Computed values

Ga2PN (space group C2/m) was studied in PET-OMAD-S (machine-learned potential), where its alloy formation enthalpy from the R-3m parent compounds GaP and GaN equals -32.94 meV per atom.